{"compound": "TlMnNbTe3", "space_group": "P2_1/m", "method": "r2SCAN+rVV10", "formation enthalpy [eV per atom]": -0.47}
{"compound": "ZrNiGe", "space_group": "P63mc", "method": "DFT-r2SCAN", "formation enthalpy [eV per atom]": -0.82}
{"compound": "Ba4Rh", "space_group": "Cmmm", "method": "r2SCAN+rVV10", "formation enthalpy [eV per atom]": -0.17}
{"compound": "Rb3Ce2USe6", "space_group": "C2/m", "method": "r2SCAN+rVV10", "formation enthalpy [eV per atom]": -1.89}
{"compound": "Sr2Ni3IrSb4", "space_group": "P-4m2", "method": "DFT-r2SCAN", "formation enthalpy [eV per atom]": -0.55}
{"compound": "Gd2MoO3(SeO3)3", "space_group": "P-1", "method": "DFT-r2SCAN", "formation enthalpy [eV per atom]": -2.04}
{"compound": "CaMg11Zn", "space_group": "C2/m", "method": "DFT-r2SCAN", "formation enthalpy [eV per atom]": -0.04}
{"compound": "LaNiCuZn2", "space_group": "Imm2", "method": "DFT-r2SCAN", "formation enthalpy [eV per atom]": -0.25}
{"compound": "Sr3CaCuCo3O12", "space_group": "Pm", "method": "r2SCAN+U", "formation enthalpy [eV per atom]": -1.81}
{"compound": "MgAg4P2", "space_group": "R-3m", "method": "DFT-r2SCAN", "formation enthalpy [eV per atom]": -0.02}
{"compound": "Ca2Cu4Ga3", "space_group": "Cmce", "method": "DFT-r2SCAN", "formation enthalpy [eV per atom]": -0.26}
{"compound": "SrAgVO4", "space_group": "P21/m", "method": "DFT-r2SCAN", "formation enthalpy [eV per atom]": -2.35}
{"compound": "Na10O3Br4", "space_group": "I4/mmm", "method": "DFT-r2SCAN", "formation enthalpy [eV per atom]": -1.59}
{"compound": "Pt12GaSn3", "space_group": "P4/mmm", "method": "DFT-r2SCAN", "formation enthalpy [eV per atom]": -0.41}
{"compound": "C8H11Cl2O2PPd", "space_group": "P-1", "method": "r2SCAN+rVV10", "formation enthalpy [eV per atom]": -0.35}
{"compound": "KErS2", "space_group": "R-3m", "method": "r2SCAN+rVV10", "formation enthalpy [eV per atom]": -2.21}
{"compound": "Fe2RhAu", "space_group": "I4/mmm", "method": "DFT-r2SCAN", "formation enthalpy [eV per atom]": -0.05}
{"compound": "BiMnRuO6", "space_group": "P42nm", "method": "r2SCAN+U", "formation enthalpy [eV per atom]": -1.39}
{"compound": "Ba2AgIn4Al3", "space_group": "P-4m2", "method": "DFT-r2SCAN", "formation enthalpy [eV per atom]": -0.38}
{"compound": "Mn3O2(BO3)", "space_group": "P2/m", "method": "r2SCAN+U", "formation enthalpy [eV per atom]": -2.24}
{"compound": "K2SrPbO4", "space_group": "P2/m", "method": "DFT-r2SCAN", "formation enthalpy [eV per atom]": -1.78}
{"compound": "Rh2PtIn3", "space_group": "P-3m1", "method": "DFT-r2SCAN", "formation enthalpy [eV per atom]": -0.48}
{"compound": "Li2Ca(CO3)2", "space_group": "R-3", "method": "r2SCAN+rVV10", "formation enthalpy [eV per atom]": -2.21}
{"compound": "NbMnAl", "space_group": "Imma", "method": "DFT-r2SCAN", "formation enthalpy [eV per atom]": -0.33}